Formula, Case, Functional, Remark, Result
aqueous cleavage of the Si-Sb bond of SiH2(OH)-SbH2 (a cluster model of antimony-doped silicon) by OH⁻, "3 additional explicit water molecules, 1 M etchant, direct pathway without an adduct, not the lowest path found", DLPNO-CCSD(T)/CBS//B3LYP-D4 plus ωB97M-V/SMD solvation, this method missed its lab check, maximum Gibbs energy rise from the reactants or any minimum to a later transition state at 25 °C 69.2 kJ mol⁻¹
reaction of the SiGe model cluster GeH₂(SiH₃)-SiH₃ with HF₂⁻ and NH₄⁺ in water that breaks the Ge–Si bond, "1 M pre-complexed etchant, +3 explicit H2O, direct reaction, no adduct formed", LC-ωPBE-D3(BJ)/SMD//B3LYP-D4, this method missed its lab check; ωB97M-V's barriers for Ge and SiGe are far above those from measured etch rates, maximum Gibbs energy rise from the reactants or any minimum to a later transition state at 25 °C 175.3 kJ mol⁻¹; log10 of the per-bond transition state theory rate in s⁻¹ at 25 °C with 1 M preformed etchant complex -17.9
"breaking of the Si-O bond in a cluster model of SiO₂, SiF₃-OSi(OH)F₂, on reaction with OH⁻ in the aqueous phase", "3 additional explicit water molecules, 1 M etchant, associative pathway, not the lowest path found", PBE0-D3(BJ)/SMD//B3LYP-D4, "this method missed its lab check; rough, as a constrained structure stands in for a saddle", maximum Gibbs energy rise from the reactants or any minimum to a later transition state at 25 °C 63.3 kJ mol⁻¹
Si-Si bond breaking by H2O with the aid of F⁻(aq) for silicon modeled as a Si(OH)₃-SiH₃ cluster, "3 additional explicit water molecules, 1 M etchant, associative pathway, not the lowest path found", DLPNO-CCSD(T)/CBS//B3LYP-D4 plus ωB97M-V/SMD solvation, this method missed its lab check, maximum Gibbs energy rise from the reactants or any minimum to a later transition state at 25 °C 83.0 kJ mol⁻¹
Ge–Sn bond cleavage in Ge(OH)₃-SnH₃ (a cluster model of GeSn) by F⁻ in aqueous solution, "explicit solvation by 3 further H2O, 1 mol dm⁻³ etchant, by an associative mechanism", r2SCAN-D4/SMD//B3LYP-D4, this method missed its lab check, maximum Gibbs energy rise from the reactants or any minimum to a later transition state at 25 °C 86.6 kJ mol⁻¹; decadic logarithm of the Eyring–Polanyi rate per bond in s⁻¹ at 25 °C with etchant at 1 mol dm⁻³ -2.4
aqueous cleavage of the Si-O bond of Si(OH)2-O in the ring Si(OH)2O(Si(OH)2O)3 (a cluster model of SiO2) by HF2⁻, "explicit solvation by 3 further H2O, 1 mol dm⁻³ etchant, by an associative mechanism", ωB97M-V/C-PCM//B3LYP-D4, this method missed its lab check, maximum Gibbs energy rise from the reactants or any minimum to a later transition state at 25 °C 47.0 kJ mol⁻¹; decadic logarithm of the Eyring–Polanyi rate per bond in s⁻¹ at 25 °C with etchant at 1 mol dm⁻³ 4.6
Si–H bond-breaking reaction of SiGe with HF in aqueous media (cluster model: Si(GeH₃)₃–H), "explicit solvation by 3 further H2O, 1 mol dm⁻³ etchant, by an associative mechanism", PBE0-D3(BJ)/SMD//B3LYP-D4, this method missed its lab check, maximum Gibbs energy rise from the reactants or any minimum to a later transition state at 25 °C 84.9 kJ mol⁻¹; decadic logarithm of the Eyring–Polanyi rate per bond in s⁻¹ at 25 °C with etchant at 1 mol dm⁻³ -2.1
"the aqueous cleavage of the Si-O bond of SiF-O at a corner of the cage Si4O6, whose other corners bear H (a cluster model of SiO2) by acid hydrolysis with H3O⁺", "3 further explicit waters, etchant at 1 mol/L, associative path", LC-ωPBE-D3(BJ)/SMD//B3LYP-D4, "this method missed its lab check; probably too high, as the hydronium must stay beside the bond", maximum Gibbs energy rise from the reactants or any minimum to a later transition state at 25 °C 64.3 kJ mol⁻¹; decadic logarithm of the Eyring–Polanyi rate per bond in s⁻¹ at 25 °C with etchant at 1 mol dm⁻³ 1.5
H₃PO₄-induced aluminum–oxygen bond cleavage in [Al(OH)₃–OSi(OH)₃]⁻ (a molecular model of aluminum silicate) in aqueous medium, "3 addl. explicit H2O, 1 M etchant, alt. path (not lowest found), ligand association at the metal first", PBE0-D3(BJ)/SMD//B3LYP-D4, "this method missed its lab check; the metal has fewer neighbors than in many solids, so may react far more easily than its film; the metal may hold too few waters; ωB97M-V's barriers on metals are below measured ones; forms with a further bridge, which can be much lower, were left out", maximum Gibbs energy rise from the reactants or any minimum to a later transition state at 25 °C 48.3 kJ mol⁻¹
"breaking of the Ge-O bond in a cluster model of GeO₂, GeCl₃-OGeH₃, on reaction with HF₂⁻ in the aqueous phase", "3 additional explicit water molecules, 1 M etchant, associative pathway, not the lowest path found", ωB97M-V/SMD//B3LYP-D4, "this method missed its lab check; rough, as a constrained structure stands in for a saddle", maximum Gibbs energy rise from the reactants or any minimum to a later transition state at 25 °C 43.2 kJ mol⁻¹
Si–O bond cleavage in Si(CH₃)₃-OSi(OH)₃ (silylated oxide or low-k film cluster model) by H₂F₃⁻ in aqueous solution, "direct mechanism with no adduct intermediate, 3 additional explicit waters, etchant concentration 1 mol/L", ωB97M-V/C-PCM//B3LYP-D4, this method missed its lab check, maximum Gibbs energy rise from the reactants or any minimum to a later transition state at 25 °C 86.5 kJ mol⁻¹; decadic logarithm of the Eyring–Polanyi rate per bond in s⁻¹ at 25 °C with etchant at 1 mol dm⁻³ -2.4
HF₂⁻-mediated Si–O bond scission in [SiF₃–OB(OH)₃]⁻ (borosilicate glass cluster model) in water, "explicit solvation by 3 further H2O, 1 mol dm⁻³ etchant, by an associative mechanism", PBE0-D3(BJ)/SMD//B3LYP-D4, this method missed its lab check; continuum solvation is poor at so high a charge, maximum Gibbs energy rise from the reactants or any minimum to a later transition state at 25 °C 38.7 kJ mol⁻¹; decadic logarithm of the Eyring–Polanyi rate per bond in s⁻¹ at 25 °C with etchant at 1 mol dm⁻³ 6.0